Simulation summary

r²SCAN run on YMgGa (#189), (11-21) slab, top layer MgGa, then Y finished: work function = 3.74 eV